{"formula": "C4H12Br4FeAs", "sg": "F-43m", "xc": "SevenNet-l3i5+D3(BJ) (machine-learned potential)", "formation enthalpy [eV atom⁻¹]": -0.34}